Task: estimate the SevenNet-0+D3(BJ) (machine-learned potential) result for SnGeO4 (Pmn21).
Answer: energy of formation -1.75 eV/atom

Q: What does LAK give for rhombohedral VTi4C5 (No. 166) (remark: doubtful: it includes the strain energy of another functional's geometry)?
A: The energy of formation is -0.87 eV/atom.

Q: What does PBEsol give for tetragonal HgCd2SeTe2 (No. 119)?
A: The energy of formation is -0.34 eV/atom.

Q: What does r2SCAN+D4 give for AlB7As8 (Pmm2) (remark: doubtful: it includes the strain energy of another functional's geometry)?
A: The energy of formation is 0.40 eV/atom.

Q: What does r2SCAN+rVV10 give for rhombohedral Al3YO6 (No. 148) (remark: doubtful: it includes the strain energy of another functional's geometry)?
A: The energy of formation is -3.52 eV/atom.

Task: estimate the PBE result for rhombohedral Cu4ZrLu2Ca (No. 166).
Answer: energy of formation -0.15 eV/atom

Task: estimate the PBEsol result for tetragonal ordered Ge0.5Si0.5S2 (No. 82).
Answer: energy of formation -0.51 eV/atom

Task: estimate the PBE result for δ-WN (P-6m2).
Answer: energy of formation -0.07 eV/atom
Experiment gives it a formation enthalpy of -24.5 kJ/mol (δ, WC-type, 298 K).